Computed values

compound & symmetry & theory & remark & ΔE relative to P42/mmc [meV atom⁻¹] \\
\hline
CuS & Fm-3m & WC & doubtful: it includes the strain energy of another functional's geometry & 1.44 \\
PdO & P63mc & r2SCAN meta-GGA & doubtful: a missing or small moment may come from starting with too little spin, or none & 567.4 \\